First-principles data

Crystal & Space group & Case & observed & Theory & Remark & Calculated energy band gap [eV] \\
\hline
Ti$_2$Sn & - & (10$\bar{1}$0)-oriented slab, approximately 8 Å thick & - & vdW-DF3-opt2 & - & 0.0 \\
InSn3 & P-6m2 & - & - & DFT-PBEsol & - & 0.0 \\
monoclinic MgB$_2$F$_8$ & C2/m, No. 12 & 2D sheet, layer number N = 1 & - & HSE06+D3 & - & 10.6 \\
TlAsTe2 & R3m & (11-20) surface, 10.4 Å film & bulk TlAsTe2 (amorphous): optical gap 0.62 eV (300 K) & HSE03 & - & 1.2 \\
tetragonal CaMnSb$_2$ & P4/nmm, No. 129 & (101) face, 11.9 Å thick layer & - & DFT-HSE06 & not the ground state & 0.0 \\
orthorhombic Fe$_3$Ni$_2$ & Pmna, No. 53 & (100) face, 4.0 Å thick layer & - & DFT-HSE06 & - & 0.0 \\
Be2HgZn3S6 & C2 & - & - & DFT-HSE06 & - & 3.1 \\
KLi$_2$Sb & - & (010)-oriented slab, thickness: approx. 14 Å, indexing: ordered cell & - & GW (G0W0 from PBE) & - & 2.0 \\
monoclinic TaNbO$_5$ & Cm, No. 8 & - & - & DFT-HSE06 & - & 4.4 \\
monoclinic Tl$_5$F$_3$Br$_2$ & C2/m, No. 12 & (010) face, 8.6 Å thick layer & - & DFT-r2SCAN & - & 3.0 \\
rhombohedral MgCd$_3$STe$_3$ & R3m, No. 160 & - & - & DFT-r2SCAN & - & 0.9 \\
hexagonal Pd$_6$Sb$_2$P & P$\bar{6}$2m, No. 189 & (10$\bar{1}$0) face, 18.0 Å thick layer & - & SCAN+rVV10 & - & 0.0 \\
MgY2Sc & P4mm & (110) surface, 12.4 Å film & - & DFT-HSE06 & - & 0.0 \\
monoclinic Zn$_3$CdHgSeTe$_4$ & Pm, No. 6 & - & - & DFT-HSE06 & - & 0.8 \\
orthorhombic ScGa$_2$N$_3$ & Cmc2$_1$, No. 36 & (010) face, 8.6 Å thick layer & - & r²SCAN+D3(BJ)-ATM+SOC & - & 2.3 \\
orthorhombic WPt$_5$ & Cmmm, No. 65 & (010) face, 11.7 Å thick layer & - & DFT-PBEsol & - & 0.0 \\
monoclinic HgZnSe$_2$ & Cm, No. 8 & (010) face, 4.1 Å thick layer & - & DFT-PBEsol & - & 1.6 \\
rhombohedral CaHfN$_2$ & R$\bar{3}$m, No. 166 & (10$\bar{1}$0) face, 9.4 Å thick layer & - & DFT-PBEsol & - & 0.0 \\
ScHfP2 & R-3m & (10-10) surface, 5.3 Å film & - & DFT-HSE06 & - & 0.0 \\
tetragonal Pt$_3$Cu$_4$ & I4/mmm, No. 139 & (001) face, 12.1 Å thick layer & - & DFT-HSE06 & - & 0.0 \\
tetragonal Pt$_2$Pd & I4/mmm, No. 139 & (110) face, 3.9 Å thick layer & - & DFT-HSE06 & - & 0.0 \\
Fe7Pt6 & R-3m & (10-11) surface, 8.1 Å film & - & DFT-PBEsol & - & 0.0 \\
Sc2ZrN2 & R-3m & (11-20) surface, 11.2 Å film & - & HSEsol & - & 0.0 \\
tetragonal Ti$_2$PdZn & I4/mmm, No. 139 & - & - & DFT-r2SCAN & - & 0.0 \\
hexagonal Pt$_2$Cu & P6$_3$/mmc, No. 194 & (0001) face, 13.2 Å thick layer & - & DFT-PBEsol & - & 0.0 \\
hexagonal Hf$_3$Mn$_3$GaSb$_2$ & P$\bar{6}$2m, No. 189 & - & - & PBEsol+DMFT & - & 0.0 \\
orthorhombic SrSnS$_2$ & Pmn2$_1$, No. 31 & (110) face, 11.7 Å thick layer & - & DFT-HSE06 & - & 0.9 \\
Sr$_2$RhCuO$_6$ & - & (100)-oriented slab, about 10 Å thick, with sulfur in place of the outermost oxygen & - & DFT-PBEsol & - & 0.0 \\
cubic LaScAgGa & F$\bar{4}$3m, No. 216 & (110) face, 10.1 Å thick layer & - & DFT-HSE06 & - & 0.0 \\
LaYRuCu & F-43m & - & - & r²SCAN+SOC & - & 0.0 \\
orthorhombic CaIrGa$_4$ & Pmma, No. 51 & (001) face, 6.9 Å thick layer & - & HISS & - & 0.0 \\
monoclinic HfNbS$_2$Te$_2$ & P2/m, No. 10 & 2D sheet, N = 2 layers & - & HSE06+D3(BJ) & - & 0.0 \\